compound	symmetry	case	functional	remark	result
amorphous SiO2 surface with 4.1 fluorine atoms per square nanometer	-	etch step (*O)2SiF2 + CF3(g) → (*O)SiF2(CF3) + *O• (CF3• breaking the Si-O back bond, from the Si side), at a site with one Si that starts bonded to F at 1.56, F at 1.58, O at 1.60 and O at 1.61 Å, whose 1.61 Å bond breaks, 1.45 nm² cell	rev-vdW-DF2//r2SCAN+rVV10	not checked against measurements; one patch of a glass that a learned potential made; one site of one small amorphous model; the surface is metastable, as it has a lower form	adsorption energy E_ads before reaction (negative = exothermic) -0.25 eV
outward transport of oxygen atoms at the RuAl (100) facet terminated by aluminum	-	the most weakly bound atom of an adsorbed layer of 5.6 O atoms/nm² (4 per cell), with the others left on the surface, from its most stable site up to 2.15 Å deep to that on the surface	r2SCAN+rVV10 on rescaled rev-vdW-DF2 geometries	not checked against measurements; metastable, as a structure with another adatom moved lies lower; the saddle leads to a state with another adatom moved; not the effective barrier, as the route passes a lower minimum that would trap the atom	energy of the saddle point relative to the starting site, without zero-point energy 0.27 eV
bulk ZrF4	C2/c	etch reaction ZrF4(s) + 3 Hdmae(g) → ZrF(dmae)3(g) + 3 HF(g) (dmae = 2-dimethylaminoethoxide)	r2SCAN+rVV10	-	overall reaction energy per atom removed 2.63 eV
MgZn3Se4	P-43m	Bi on Mg's site, an ordered alloy	DD-RSH-CAM	-	d_NN(Bi–Se) at q = +1 2.78 angstrom; off-center displacement of Bi (charge state +1) 0.00 angstrom; d_NN(Bi–Se) at q = 0 2.78 angstrom; off-center displacement of Bi (charge state 0) 0.70 angstrom; d_NN(Bi–Zn) at q = -1 2.72 angstrom; off-center displacement of Bi (charge state -1) 0.73 angstrom
amorphous Ga-Zn oxide (Ga:Zn = 2:1)	-	Ga atom (neighbours O at 1.78, 1.87, 1.87 and 1.94 Å; nearest metal Zn at 2.83 Å; 1.91 Å from the defect) at an O vacancy (charge +2; the missing O was bonded to 3 Ga; nearest metals Ga at 1.7 Å, Ga at 1.9 Å, Ga at 2.5 Å, Ga at 3.3 Å and Zn at 3.3 Å)	LAK ΔSCF on r2SCAN geometries	not checked against measurements; a learned potential made the glass; includes a lasting rearrangement of the glass; without the cell's charged background, about 0.2 eV higher per unit of positive charge	Ga 2p XPS binding energy shift vs. the mean over Ga atoms in the defect-free film 0.28 eV
α-Al2O3	R-3c	Bi on Al's site, net spin 1 μB at charge +1 and 0 μB at charge 0	r2SCAN meta-GGA	this method missed its lab check	(+1/0) defect level above the top of the valence band 2.06 eV; (+1/0) defect level below the bottom of the conduction band 5.09 eV
ordered Hf0.5Zr0.5O2	Pc, #7	C at the O position next to W at the Hf position (CO–WHf), an ordered alloy, in its lowest form at each charge	r2SCAN meta-GGA	its two charges lie on unlike sites or axes; not checked against measurements	(-1/-2) defect level above the top of the valence band 4.03 eV; pressure coefficient of ε(-1/-2) − E_V 21 meV/GPa; pressure coefficient of the energy separation from the (-1/-2) level up to the CBM -8 meV/GPa
Si3H8* → SiH3SiH2SiH2* + H* on NiSi(111), Ni/Si termination, 1.9 OCH(CH3)CH2NMe2 per nm² precoverage	-	1.54 nm² cell, dmap: 1-dimethylamino-2-propoxide	harmonic transition-state theory on RPBE//rev-vdW-DF2	an adsorbed state may be short-lived; it may split as it lands; the layer has a lower arrangement that the search missed; getting through the layer probably has a higher barrier; no saddle, as the path falls straight to the products; the reactant is unbound in this method, so this means little	log10 of the forward rate constant in s⁻¹ at 200 °C 8.5; log10 of the forward rate constant in s⁻¹ at 300 °C 9.0; log10 of the forward rate constant in s⁻¹ at 400 °C 9.4
a-Ga-Zn-O (cation ratio Ga:Zn = 1:2)	-	Zn atom (bonded to 4 O; 2.89 Å from the defect) at an O vacancy with one H 3.8 Å away (charge -1; as H on metal; the missing O was bonded to 2 Ga and 1 Zn; the metals nearest to the vacant site are Zn at 1.7 Å, Ga at 1.8 Å, Zn at 2.1 Å, Zn at 2.4 Å and Zn at 2.8 Å)	r2SCAN meta-GGA	not checked against measurements; a learned potential made the glass; metals trap two of the electrons, and in HSE06 such forms are almost never as stable as charge +1; without the cell's charged background, about 0.2 eV higher per unit of positive charge; with the core hole its sign may differ	initial-state zinc 1s core-electron binding energy minus its mean value in the film without defects -0.41 eV; initial-state ΔBE(Zn 1s) vs. the same atom without the defect -0.24 eV
a-In-Zn-O (cation ratio In:Zn = 5:1)	-	O atom (bonded to 2 In and 2 Zn; 3.90 Å from the defect) at an O vacancy (charge 0; the missing O was bonded to 3 In; nearest metals In at 1.8 Å, In at 1.9 Å, In at 2.2 Å, Zn at 3.4 Å and Zn at 3.5 Å)	HSE06 on r2SCAN geometries	such values missed their lab check; a learned potential made the glass; it may ionize in a larger cell; includes a lasting rearrangement of the glass	¹⁷O C_Q 3.64 MHz
(Sr, Ta)-codoped t-ZrO2 (P42/nmc) with dopants on 6.25% and 12.5% of cation sites, respectively	-	stress-free, one quasi-random Zr26Ta4Sr2O64 cell	HSE06 hybrid DFT	not checked against measurements; the tetragonal cell is distorted, and is tetragonal only on average	calculated electronic band gap (counting any defect levels) 5.44 eV
Si	Fd-3m	Zr on Si's site at the perfect screw dislocation, Burgers vector 1/2⟨110⟩, line along ⟨110⟩, core structure: glide set, reconstructed with a double period, one defect per 15.4 Å of line	r2SCAN meta-GGA	this method missed its lab check	dislocation binding energy for a Fermi level 0.21 eV above the valence band maximum, positive if attractive 1.89 eV; dislocation binding energy for a Fermi level 0.57 eV above the valence band maximum, positive if attractive 1.89 eV
Si4O5N2 layer on Si(001)	-	Si dangling bond (backed by three Si, a centre of the Pb family) with added NH2 near the interface, 0.9 Å into the Si from interface 1	r2SCAN meta-GGA	one site in one model; the site was built around H, so may be tight; a lower structure may be missing; not checked against measurements	passivation energy with atoms taken from or released to N2 and H2 molecules, E_F at mid-gap of Si (negative exothermic) -0.96 eV; reaction energy for passivation by NH3 with release of 1/2 H2 (E_F at Si mid-gap, negative = exothermic) 0.03 eV
the gas-phase oxidative addition Pt(CH3)2(CO)2 + SiH2Cl2 → PtH(SiHCl2)(CH3)2(CO)2	-	-	transition-state theory with Eckart tunneling on ωB97M-V//ωB97X-D3(BJ)	this method missed its lab check on rates; may be far slower at low pressure	log₁₀ of the rate coefficient in cm³ molecule⁻¹ s⁻¹ at 100 °C in the high-pressure limit -26.2; log₁₀ of the rate coefficient in cm³ molecule⁻¹ s⁻¹ at 200 °C in the high-pressure limit -23.9; log₁₀ of the rate coefficient in cm³ molecule⁻¹ s⁻¹ at 300 °C in the high-pressure limit -22.4; log₁₀ of the rate coefficient in cm³ molecule⁻¹ s⁻¹ at 400 °C in the high-pressure limit -21.3
a-In–Ga–Zn–O with cation ratio In:Ga:Zn = 1:2:1	-	O atom (of those within 4 Å) whose 1s level changes most at an O vacancy (charge 0)	HSE06 on r2SCAN geometries	such values missed their lab check; a learned potential made the glass; some sites include a lasting rearrangement of the glass	site-averaged magnitude of C_Q for ¹⁷O (32 sites) 5.09 MHz; min abs(C_Q) of ¹⁷O over 32 sites 1.89 MHz; upper end of the range of ¹⁷O C_Q magnitudes across 32 sites 7.72 MHz; ¹⁷O NQCC (C_Q) magnitude scatter (1σ, N = 32 sites) 1.39 MHz; mean magnitude of the ¹⁷O quadrupolar coupling constant C_Q over the 7 sites coordinated by 2 Ga and 1 Zn 5.60 MHz; mean magnitude of the ¹⁷O quadrupolar coupling constant C_Q over the 3 sites coordinated by 2 In and 1 Ga 5.23 MHz
a-In-Zn-O (cation ratio In:Zn = 2:1)	-	In atom (bonded to 5 O; 3.45 Å from the defect) at an O vacancy (charge 0; the missing O was bonded to 3 In; nearest metals In at 1.7 Å, In at 2.1 Å, In at 3.4 Å, In at 3.6 Å and In at 3.8 Å)	r2SCAN meta-GGA	such values missed their lab check, which had only other elements; a learned potential made the glass; it may ionize in a larger cell	¹¹⁵In nuclear quadrupole coupling constant (C_Q) 104 MHz; asymmetry parameter η of the electric field gradient tensor 0.28
free-standing wz-AlN(0001) (bulk space group P6_3mc, thickness of 6 cation layers)	-	2×2 cell, with 3 × (F⁻ added on the positive face and H⁺ added on the negative face) per 33 Å² cell	PBEsol on r2SCAN+rVV10 geometries	not checked against measurements; the bare film is only metastable	energy of reaction of the pristine film with HF, per charge pair formed on its faces (negative if exothermic) -5.046 eV
reaction hfac* → CHC(CF3)O* + CF3CO* on Ir(100)	-	hfac: hexafluoroacetylacetonate	harmonic transition-state theory on rev-vdW-DF2	this method missed its lab check on barriers	log10 of the forward rate constant in s⁻¹ at 200 °C 7.2; log10 of the forward rate constant in s⁻¹ at 300 °C 8.2; log10 of the forward rate constant in s⁻¹ at 400 °C 9.0; log10(k_rev/s⁻¹) at 300 °C, per site at unit coverages 1.9
(Ca, Zr)-codoped w-AlN with Ca on 16.7% and Zr on 16.7% of cation sites	-	(0001) film at 0% biaxial strain, one quasi-random Al32Ca8Zr8N48 cell, lowest unconstrained path found for polarization reversal in 48 formula units	r2SCAN+rVV10	not checked against measurements	ferroelectric switching barrier 32.9 meV per formula unit
bare monoclinic HfO2(-111)	-	reaction TiCl3* → TiCl2* + Cl* (further dissociation; following TiCl4 → TiCl3* + Cl*; the grafted Ti is bonded to two O of the surface), 1.31 nm² cell	RPBE//r2SCAN+rVV10	not checked against measurements	energy change of the reaction -0.03 eV
a-In–Ga–Zn–O with cation ratio In:Ga:Zn = 10:1:1	-	O atom (bonded to 2 In, 1 Ga and 1 Zn; 3.33 Å from the defect) at an O vacancy holding two H (charge +2; as one H on metal and a hydroxyl; the missing O was bonded to 3 In and 1 Ga; nearest metals Ga at 1.8 Å, In at 2.2 Å, In at 2.5 Å, In at 2.8 Å and In at 3.6 Å)	r2SCAN meta-GGA	such values missed their lab check; a learned potential made the glass; includes a lasting rearrangement of the glass	¹⁷O C_Q 2.04 MHz; asymmetry parameter η of the electric field gradient tensor 0.75
Ba/Nb co-substituted Pca2₁ Hf0.5Zr0.5O2 (Ba on 6.25% of cation sites, Nb on 12.5% of cation sites)	-	stress-free, one quasi-random Hf13Zr13Nb4Ba2O64 cell, uniform polarization reversal with oxygen crossing the cation planes, through Pbcm	r2SCAN+rVV10	not checked against measurements	ferroelectric switching barrier 81.6 meV per formula unit; energy of the switched state relative to the initial state, with the dopant sites unchanged 1.8 meV per formula unit; c-axis spontaneous polarization, half the polarization change on switching 63.0 μC cm⁻²
aqueous cleavage of the Ge-Si bond of Ge(OH)-Si at a corner of a ten-atom cage cut from silicon and capped with H, as on a (111) face, with Si elsewhere (a cluster model of SiGe) by water	-	3 further explicit waters, in pure water, direct path with no adduct	ωB97M-V/C-PCM//B3LYP-D4	this method missed its lab check; ωB97M-V's barriers for Ge and SiGe are far above those from measured etch rates	largest free energy barrier at 25 °C measured from the reactants or any preceding minimum 162.1 kJ/mol; per-bond log10 TST rate (rate in s⁻¹) in water alone at T = 25 °C -15.6
Ag substituted for a single top-layer Si atom at the Mo/Si-terminated (110) face of the tetragonal phase of MoSi2	-	-	RPBE on rescaled rev-vdW-DF2 geometries	the same calculation in rev-vdW-DF2 missed its lab check on pure metals; reference state: run without spin, though it may be magnetic	E_segr from a like site at 4.5 Å depth to this site (negative if exothermic) -2.53 eV